Within r²SCAN, trigonal Sc$_3$NiIr$_2$ (space group P$\bar{3}$m1) is found to have a states at the Fermi level of 0.45 per eV per atom.

SrMn2Ge2 (space group I4/mmm) was studied in r²SCAN, where its states at the Fermi level per eV per atom of its element (Sr 4d) equals 0.11, its states at the Fermi level per eV per atom of its element (Mn 3d) equals 0.23, its states at the Fermi level per eV per atom of its element (Ge 4s) equals 0.011 and its states at the Fermi level per eV per atom of its element (Ge 4p) equals 0.11.

tetragonal NpIr$_2$B$_2$C (space group I4/mmm) was studied in r²SCAN, where its states at the Fermi level per eV per atom of its element (Np 6d) equals 0.24, its states at the Fermi level per eV per atom of its element (Np 5f) equals 0.71, its states at the Fermi level per eV per atom of its element (Ir 5d) equals 0.42, its states at the Fermi level per eV per atom of its element (B 2p) equals 0.084 and its states at the Fermi level per eV per atom of its element (C 2p) equals 0.18.

hexagonal Ti$_6$VBi$_2$ (space group P$\bar{6}$2m) was studied in r²SCAN, where its net magnetic moment equals 0.00 μB/atom.